Compound	Symmetry	System	Functional	Formation energy [eV per atom]
Sn8Te3SSe4	-	sheet	PET-OMAD-S (machine-learned potential)	-0.3
Pb₄S₃O	#6	-	rVV10	-0.7